DFT results

Crystal	Space group	Case	Functional	Remark	Result
freestanding (101)-oriented tetragonal HfO<sub>2</sub> (P42/nmc) thin film with a thickness of 6 cation layers	-	indexed on a 3.6 × 3.6 × 5.2 Å cell, with 2 H2O taken up on each face, doped with 2 Al for Hf and 1 O vacancy per 45 Å² cell, dopants in the second cation layer at the face with the lower vacuum level before doping	LDA on r2SCAN+rVV10 geometries	not checked against measurements; includes the doped film's leaving its phase; sensitive to the arrangement of H	doping-induced change in the vacuum-level step (face with the higher undoped vacuum level minus face with the lower) 2.31 eV
A-La<sub>2</sub>O<sub>3</sub>	-	Sb<sub>La</sub>, spin state with total moment 0 μB for defect charge 0 and 1 μB for defect charge -1	HISS	one charge is never the lowest (negative U); such values missed their lab check	Franck-Condon photoionization energy for electron release from charge -1 2.87 eV
baddeleyite-type HfO<sub>2</sub>	-	S<sub>O</sub>–Zr<sub>Hf</sub> center, charge +1, spin 1/2, on the O site with 3 Hf at a mean 2.08 Å, about C1 symmetry, nucleus: O with 3 Hf at 2.08 to 2.14 Å, 2.58 Å from the atom with the most spin	HSE06 hybrid DFT	this charge is never the stable one	¹⁷O isotropic hyperfine coupling constant -5.92 MHz; ¹⁷O anisotropic HFCC A<sub>aniso</sub> (A∥ = A<sub>iso</sub> + 2A_aniso) -4.50 MHz; nuclear quadrupole coupling constant of ¹⁷O -1.38 MHz; η 0.88; Voronoi atomic spin population ρ 0.026 electrons; PAW-sphere s spin population of the atom 0.001 electrons
Si–Si bond cleavage in the SiGe cluster model Si(OH)<sub>3</sub>-Si(GeH<sub>3</sub>)<sub>3</sub> by OH⁻ in aqueous solution	-	associative pathway, 3 additional explicit waters, etchant concentration 1 mol/L	r2SCAN-D4/SMD//B3LYP-D4	this method missed its lab check	Gibbs energy change ΔG for forming the prereaction complex from the separated reactants at 25 °C -25.3 kJ mol⁻¹; G<sub>rel</sub> of the Si–O bond-forming, H-transfer transition state TS1 (25 °C, zero at separated reactants) 33.3 kJ mol⁻¹; Gibbs energy change from the separated reactants to the first intermediate (adduct) at 25 °C 8.4 kJ mol⁻¹; Gibbs free energy of the second intermediate (bond cleaved, new group on the central atom) relative to the separated reactants at 25 °C -49.5 kJ mol⁻¹; ΔG(TS3, H transfer) vs. separated reactants at 25 °C -40.2 kJ mol⁻¹; Gibbs free energy change from the separated reactants to the product complex at 25 °C -100.8 kJ mol⁻¹
4H-CSi	P6<sub>3</sub>mc	Sc<sub>Si</sub>–Si<sub>C</sub> center, 4H polytype, charge 0, spin 1/2, on the quasi-cubic site of C and the quasi-cubic site of Si, about C3v symmetry, nucleus: Sc with 4 C at 2.07 to 2.28 Å and 4 Si at 2.53 to 2.63 Å, part of the defect, 2.53 Å from the atom with the most spin	DD-PBE0 on HSE06 geometries	-	Voronoi atomic spin population ρ 0.164 electrons
niobium adatom on palladium (111)	-	-	r2SCAN+rVV10	this method missed its lab check on barriers; the slab's magnetism may be an artefact	activation energy for adatom hopping along the easiest direction 0.086 eV
a-InGaZnO<sub>4</sub> (6.9 OH/nm²)	-	band of the rock of CH3 bonded to Ga (2 modes per cell) at the reacting site after the step O-GaMe2* + H2O → O-GaMe(OH)* + CH4 (earlier: GaMe3 binds at O-H and loses Me as CH4), 1.2 nm² supercell	rev-vdW-DF2	not checked against measurements; one small patch, and a learned potential made the glass; the product may have lower forms	IR band intensity per simulation cell (electric field along the surface normal) 22 km/mol
rutile (O<sub>2</sub>Ti)	-	Mg<sub>Ti</sub>–Mg<sub>Ti</sub> center, charge -1, spin 1/2, about C1 symmetry, nucleus: O with 1 O at 1.32 Å, 2 Mg at 2.03 to 2.25 Å and 1 Ti at 2.56 Å, 1.32 Å from the atom with the most spin	HSE06 hybrid DFT	this charge is never the stable one	¹⁷O isotropic hyperfine coupling constant -39.4 MHz; ¹⁷O anisotropic HFCC A<sub>aniso</sub> (A∥ = A<sub>iso</sub> + 2A_aniso) -79.7 MHz; Voronoi atomic spin population ρ 0.448 electrons; PAW-sphere s spin population of the atom 0.008 electrons; p contribution to the site's PAW-sphere spin magnetisation 0.372 electrons
amorphous InGaZnO_x (In/Ga/Zn molar ratio 3/1/2)	-	O atom (neighbours Zn at 2.03 Å (which has 3 O), In at 2.15 Å (5 O), Zn at 2.16 Å (4 O), In at 2.26 Å (5 O); 2.55 Å from the defect) at an O vacancy holding one H (charge -1; as H on metal; the missing O was bonded to 1 In and 3 Zn; nearest metals Zn at 1.7 Å, Zn at 1.9 Å, In at 2.0 Å, Zn at 2.1 Å and Zn at 3.3 Å)	r2SCAN meta-GGA	not checked against measurements; a learned potential made the glass; it may ionize in a larger cell; metals trap two of the electrons, and in HSE06 such forms are almost never as stable as charge +1; without the cell's charged background, about 0.2 eV higher per unit of positive charge; with the core hole its sign may differ	initial-state O 1s binding energy relative to the average for oxygen in the defect-free film 0.14 eV; defect-induced initial-state shift in the O 1s binding energy of the same atom 0.45 eV
theta-Al2O3	C2/m	Mg on Al's site next to Mg on Al's site, charge 0, spin 1, on the Al site with 6 O at a mean 1.93 Å and the Al site with 6 O at a mean 1.93 Å, about Ci symmetry, nucleus: Al with 6 O at 1.87 to 1.96 Å, 1.96 Å from the atom with the most spin, mean of 2 alike	HSE06 hybrid DFT	the isotropic part lacks core polarization	isotropic ²⁷Al HFCC -7.66 MHz; b(²⁷Al) = (A<sub>∥</sub> − A<sub>iso</sub>)/2 0.53 MHz
amorphous indium zinc oxide with an atomic In:Zn ratio of 1:1	-	Zn atom (with a share of the trapped electrons; neighbours O at 1.98 and 1.98 Å; H at 1.67 Å; nearest metal In at 2.57 Å; 1.53 Å from the defect) at an O vacancy with one H 2.0 Å away (charge -1; as H on metal; the missing O was bonded to 3 In and 1 Zn; the metals nearest to the vacant site are Zn at 1.5 Å, In at 2.0 Å, In at 2.3 Å, In at 2.8 Å and In at 3.0 Å)	HSE06 ΔSCF on r2SCAN geometries	not checked against measurements; a learned potential made the glass; it may ionize in a larger cell; metals trap two of the electrons, and in HSE06 such forms are almost never as stable as charge +1; without the cell's charged background, about 0.2 eV higher per unit of positive charge	Zn 2p core-level binding energy shift relative to the Zn average in the defect-free film 0.35 eV
As vacancy near the Al<sub>2</sub>O<sub>3</sub>/In<sub>0.5</sub>Ga<sub>0.5</sub>As(001) interface with As termination	-	depth 6.8 Å into In<sub>0.5</sub>Ga<sub>0.5</sub>As from interface 1 (top As-terminated In<sub>0.5</sub>Ga<sub>0.5</sub>As(001)/Al<sub>2</sub>O<sub>3</sub> interface), bonded to 2 Ga and 2 In	HSE06 hybrid DFT	one site in one model; a metastable level; this method missed its lab check	ε(+3/+2) − E<sub>VBM</sub>, In<sub>0.5</sub>Ga<sub>0.5</sub>As 0.07 eV; E<sub>c</sub> − E(+3/+2), In<sub>0.5</sub>Ga<sub>0.5</sub>As 0.45 eV; E(+3/+2) − E<sub>V</sub>, with E<sub>V</sub> of amorphous Al<sub>2</sub>O<sub>3</sub> 4.13 eV; separation between the amorphous Al<sub>2</sub>O<sub>3</sub> conduction-band edge and the +3/+2 trap level, E<sub>C</sub> − E<sub>t</sub> 1.31 eV
BN	F-43m	Mg<sub>B</sub>–H<sub>i</sub> center, charge -2, Cs symmetry, local vibrational mode: the 2nd highest of 3, a bend or wag of H across its bond to B	HSE06 at r2SCAN's lattice	-	harmonic vibrational frequency 2147 cm⁻¹
the reaction Ru(cod)(CO)3* + O* → Ru(cyclo[CCH2CH2CHCHCH2CH2CH])(CO)3* + OH* on Ru(0001)	-	cod: 1,5-cyclooctadiene	harmonic transition-state theory on RPBE//rev-vdW-DF2	a ligand is bound by another atom than usual; an adsorbate's ring lies on the surface, and has nearly left its metal; only an estimate, as no saddle converged	base-10 logarithm of the per-site reverse rate constant in s⁻¹ at 300 °C and unit coverages 0.9
phosphosilicate glass (P/Si molar ratio 0.125, simulated as Si<sub>32</sub>P<sub>4</sub>O<sub>74</sub>)	-	reaction P=O + H2 → P(H)-OH of one molecule with one P=O bond, at an individual P=O group chosen for a low-lying transition state, bond distance 1.46 Å, target P bearing 4 O, the group's O linked to 1 P	rev-vdW-DF2 on r2SCAN+rVV10 geometries	barely checked against measurements; the glass is a bond-switching model; other bonds change too; probably about 0.2 eV too low, to judge by coupled cluster on molecules; the highest of 2 saddles	energy of the transition state with respect to the separated reactants (free molecule and glass) 1.55 eV; transition-state energy above the molecule's lowest state beside the bond 1.58 eV
amorphous InGaZnO_x (In/Ga/Zn molar ratio 3/2/1)	-	O atom (bonded to 2 In and 2 Ga; 2.38 Å from the defect) at interstitial H (charge -1; as a hydroxyl; nearest metals In at 2.6 Å, In at 2.6 Å, Ga at 2.7 Å, In at 2.7 Å and Ga at 3.0 Å)	HSE06 on r2SCAN geometries	such values missed their lab check; a learned potential made the glass; it may ionize in a larger cell; metals trap two of the electrons, and in HSE06 such forms are almost never as stable as charge +1	¹⁷O NMR quadrupolar coupling parameter C_Q 2.90 MHz
tetragonal rutile O<sub>2</sub>Sn	-	Mg<sub>Sn</sub>, spin state with total moment 2 μB for defect charge 0 and 1 μB for defect charge -1	DD-r2SCAN	-	ε(0/-) − E<sub>v</sub> 1.62 eV; E<sub>c</sub> − ε(0/-) 2.37 eV
diamond cubic Si	Fd-3m	C<sub>i</sub>–F<sub>i</sub> center, spin state with total moment 1 μB for defect charge 0 and 0 μB for defect charge -1	HISS	such values missed their lab check	vertical emission energy for radiative electron capture at charge state 0 0.30 eV; Franck-Condon photoionization energy for electron release from charge -1 0.57 eV; vertical optical emission energy, defect to valence band, charge -1 before capture 0.85 eV; vertical photoionization energy for hole emission from charge state 0 1.12 eV
amorphous gallium zinc oxide with an atomic Ga:Zn ratio of 1:1	-	Ga atom (bonded to 4 O; 2.55 Å from the defect) at an O vacancy (charge +2; the missing O was bonded to 2 Ga and 1 Zn; nearest metals Ga at 1.8 Å, Zn at 2.5 Å, Ga at 2.6 Å, Ga at 2.7 Å and Ga at 3.4 Å)	HSE06 on r2SCAN geometries	such values missed their lab check; a learned potential made the glass; includes a lasting rearrangement of the glass	nuclear quadrupole coupling constant C_Q of ⁷¹Ga 21.5 MHz
the reaction Si3H8* → SiH3SiHSiH3* + H* on Ni-terminated δ-Ni2Si(100) (axes b < a < c) precovered with 2.9 CH2CHCH2 per nm²	-	1.05 nm² cell	harmonic transition-state theory on r2SCAN+rVV10//rev-vdW-DF2	the same calculation in rev-vdW-DF2 missed its lab check on clean surfaces' barriers; the layer rearranges into a higher form than its reference, and a lower one may exist	log10 of the unblocked reaction probability per gas-surface encounter at 300 °C (no blocking by the layer) 0.0
amorphous indium zinc oxide with an atomic In:Zn ratio of 1:5	-	O atom (neighbours Zn at 2.00 Å (which has 5 O), Zn at 2.01 Å (4 O), Zn at 2.11 Å (5 O), Zn at 2.12 Å (4 O), In at 2.24 Å (6 O); 3.9 Å from the defect) at interstitial H (charge -1; as H on metal; nearest metals Zn at 1.6 Å, Zn at 1.7 Å, Zn at 2.9 Å, Zn at 3.2 Å and Zn at 3.2 Å)	r2SCAN meta-GGA	such values missed their lab check; a learned potential made the glass; usually not the lowest form at this charge; includes a lasting rearrangement of the glass; the sign means little, as η is near 1	¹⁷O NMR quadrupolar coupling parameter C_Q -2.27 MHz; quadrupole asymmetry parameter η 0.94
C	Fd-3m	B on C's site next to O on C's site, charge 0, spin 1/2, about Cs symmetry, nucleus: O with 2 C at 1.48 Å and 1 B at 1.58 Å, part of the defect, 2.1 Å from the atom with the most spin	HSE06 hybrid DFT	-	p contribution to the site's PAW-sphere spin magnetisation 0.058 electrons
Al3Zr	I4/mmm	free-standing 5.38 nm thick (001) film, D023 structure, 37 atomic layers, both faces Al-terminated and cut 2.14 Å above the next Al/Zr layer	r2SCAN meta-GGA	-	optimized spacing between layers 1 and 2, counted from the top surface 2.088 angstrom; optimized spacing between layers 2 and 3, counted from the top surface 0.054 angstrom; optimized spacing between layers 3 and 4, counted from the top surface 2.062 angstrom
amorphous InGaZnO_x (In/Ga/Zn molar ratio 2/1/2)	-	O atom (bonded to 2 Ga and 1 Zn at 1.84 to 1.93 Å), pristine structure from quench run 6	r2SCAN with semicore states	such values missed their lab check; a learned potential made the glass	¹⁷O NMR quadrupolar coupling parameter C_Q 4.70 MHz